First-principles data

Task: estimate the r2SCAN result for Sr2AuIn3 (Fmmm).
Answer: mean Bader atomic volume of strontium 20.3 Å3, mean Bader atomic volume of gold 34.0 Å3 and mean Bader atomic volume of indium 32.4 Å3

Task: estimate the r2SCAN+rVV10 result for C₈H₁₈I₄Si₂ (P-1, triclinic).
Answer: mean Bader atomic volume of silicon 11.2 Å3, mean Bader atomic volume of carbon 9.5 Å3, mean Bader atomic volume of hydrogen 7.2 Å3 and mean Bader atomic volume of iodine 50.5 Å3

Q: What does r2SCAN give for Ag₂ZnSn (P4/mmm, tetragonal)?
A: The mean Bader atomic volume of silver is 19.2 Å3, the mean Bader atomic volume of zinc is 13.6 Å3 and the mean Bader atomic volume of tin is 23.5 Å3.

Task: estimate the r2SCAN result for Dy6Ni2Sn (Immm).
Answer: mean Bader atomic volume of dysprosium 22.7 Å3, mean Bader atomic volume of nickel 24.5 Å3 and mean Bader atomic volume of tin 41.3 Å3

Task: estimate the r2SCAN+rVV10 result for Cs₃Sr₂Br₄Cl₃ (Imm2, orthorhombic).
Answer: mean Bader atomic volume of cesium 42.5 Å3, mean Bader atomic volume of strontium 18.0 Å3, mean Bader atomic volume of bromine 46.4 Å3 and mean Bader atomic volume of chlorine 37.4 Å3

Task: estimate the r2SCAN result for Li5Cu4P6 (Immm).
Answer: mean Bader atomic volume of lithium 3.5 Å3, mean Bader atomic volume of copper 13.9 Å3 and mean Bader atomic volume of phosphorus 23.0 Å3

Q: What does r2SCAN give for Ti₅In₂Ga (I4/mmm, tetragonal)?
A: The mean Bader atomic volume of titanium is 14.3 Å3, the mean Bader atomic volume of indium is 23.9 Å3 and the mean Bader atomic volume of gallium is 23.2 Å3.

Task: estimate the r2SCAN+rVV10 result for NaLiTl₂Te₂ (Ibam, orthorhombic).
Answer: mean Bader atomic volume of sodium 9.6 Å3, mean Bader atomic volume of lithium 4.1 Å3, mean Bader atomic volume of thallium 34.4 Å3 and mean Bader atomic volume of tellurium 48.6 Å3

Task: estimate the r2SCAN result for Na₂MgSi₅O₁₂ (P2/c, monoclinic).
Answer: mean Bader atomic volume of sodium 7.7 Å3, mean Bader atomic volume of magnesium 4.7 Å3, mean Bader atomic volume of silicon 2.7 Å3 and mean Bader atomic volume of oxygen 14.1 Å3

Task: estimate the r2SCAN+rVV10 result for La2CoGaSb (P4/mmm).
Answer: mean Bader atomic volume of lanthanum 23.3 Å3, mean Bader atomic volume of cobalt 16.7 Å3, mean Bader atomic volume of gallium 21.4 Å3 and mean Bader atomic volume of antimony 41.2 Å3

Q: What does r2SCAN give for Fe15Co (Pm-3m)?
A: The mean Bader atomic volume of iron is 11.6 Å3 and the mean Bader atomic volume of cobalt is 11.9 Å3.

Task: estimate the r2SCAN result for Ir₄Zn₃Ga (I4/mmm, tetragonal).
Answer: mean Bader atomic volume of iridium 17.6 Å3, mean Bader atomic volume of zinc 9.5 Å3 and mean Bader atomic volume of gallium 9.7 Å3